V3Al [P4/mmm, no. 123]
functional: r²SCAN
V 3d orbital occupancy per atom: 3.9
centre of gravity of the occupied V 3d states with respect to the Fermi energy: -1.58 eV
Al 3p orbital occupancy per atom: 2.6
centre of gravity of the occupied Al 3p states with respect to the Fermi energy: -2.77 eV

CrMnRuSn [F-43m]
functional: r²SCAN
Cr 3d orbital occupancy per atom: 5.1
centre of gravity of the occupied Cr 3d states with respect to the Fermi energy: -2.39 eV
Mn 3d orbital occupancy per atom: 5.5
centre of gravity of the occupied Mn 3d states with respect to the Fermi energy: -2.96 eV
Ru 4d orbital occupancy per atom: 7.6
centre of gravity of the occupied Ru 4d states with respect to the Fermi energy: -2.32 eV